Simulation summary

| formula | symmetry | theory | lattice constant a [Å] | experiment |
|---|---|---|---|---|
| δ-vanadium nitride | - | BEEF-vdW | 4.136 | a = 4.13 Å (B1 (rock-salt), approximate composition) |
| C15 GdFe2 | Fd-3m | HSE06 hybrid DFT | 7.541 | a = 7.43 Å (MgCu2 type, powder, X-ray diffraction) |